At the HSE06 hybrid DFT level, an O vacancy holding one H in amorphous In-Ga-Zn oxide (In:Ga:Zn = 1:1:2) (mean over 3 sites with 2 In + 2 Zn around the site) (remark: a learned potential made the glass; not checked against measurements) shows an insertion energy per H into the vacancy from H$_{2}$ gas, empty charge state 0, filled charge state +1, E$_{F}$ = CBM (negative means favourable) of -0.03 eV and an insertion energy per H into the vacancy from H$_{2}$ gas, empty charge state +2, filled charge state +1, E$_{F}$ = CBM (negative means favourable) of -1.05 eV.
According to LAK on r2SCAN geometries, an O atom (bonded to 2 Ga and 1 Zn; 3.04 Å from the defect) at an O vacancy holding two H (charge +2; as one H on metal and a hydroxyl; the missing O was bonded to 3 Ga; nearest metals Ga at 1.8 Å, Ga at 1.9 Å, Ga at 2.2 Å, Ga at 3.4 Å and Ga at 3.7 Å) in amorphous gallium zinc oxide with an atomic Ga:Zn ratio of 5:1 (remark: such values missed their lab check; a learned potential made the glass) has an oxygen-17 quadrupolar coupling C_Q of 4.06 MHz.